Simulation summary

orthorhombic Al9Ni2Ca3 [#71]
functional: r2SCAN+rVV10
total magnetic moment per atom: 0.00 μ_B/atom

monoclinic ZnCu2SiTe3S [#8], Mn_Si center
functional: r2SCAN, against HSE06's band edges
acceptor ionisation energy (E_A − E_V): 0.03 eV
deepest defect level measured from the nearest band edge: 0.31 eV
peak emission energy E_em of the defect: 0.74 eV
classical capture barrier: 2.33 eV

Ru4AlGe3 [P4/mmm]
functional: r²SCAN
average volume per atom: 13.5 Å^3/atom

Ho3Cu3Sb4 [I-43d], (111) surface
functional: r²SCAN
remark: may be polar
surface energy σ: 1.17 J/m2